DFT results

Within PET-MAD-S 1.6 (machine-learned potential), neutral V<sub>Zn</sub> in Ir2 Sr1 Zn1 [R-3m, #166] (32-atom cell, from the pure elements) is found to have an E<sub>form</sub> of 1.9 eV.

Neutral Co<sub>Al</sub> in Al1 Co1 Si1 [F-43m, #216] (24-atom cell, from the pure elements) was studied in r2SCAN, where its E<sub>form</sub> equals 0.7 eV.

Within HSE06, neutral N<sub>i</sub> in Ga1 Hf1 Rh2 [P4/mmm, #123] (32-atom cell, from the pure elements) (remark: doubtful: it includes the strain energy of another functional's geometry) is found to have an E<sub>form</sub> of 0.6 eV.

Within PBEsol, neutral Ag<sub>Au</sub> (next to 1 Ag and 7 In) in Ag2 Au3 In4 [P3m1, #156] (36-atom cell, from the pure elements) is found to have an E<sub>form</sub> of 0.7 eV.

Within PBEsol, neutral V<sub>Nb</sub> in Nb1 Rh3 Ti2 [P4/mmm, #123] (24-atom cell, from the pure elements) is found to have an E<sub>form</sub> of 2.4 eV.

Neutral Ga<sub>Pt</sub> in Ga1 Pt2 Ti3 [P4/mmm, #123] (24-atom cell, from the pure elements) was studied in MACE-MPA-0 (machine-learned potential), where its E<sub>form</sub> equals 0.8 eV.

Neutral Sn<sub>Ca</sub> in Ca1 Sn2 Zn2 [P4/nmm, #129] (30-atom cell, from the pure elements) was studied in vdW-DF2 (remark: doubtful: it includes the strain energy of another functional's geometry), where its E<sub>form</sub> equals 2.4 eV.

A neutral Y-on-Mg antisite (next to 4 Mg and 4 Y) in Mg2YAg [F-43m] (32-atom cell, from the pure elements) was studied in HSE06 (remark: doubtful: it includes the strain energy of another functional's geometry), where its E<sub>form</sub> equals 1.1 eV.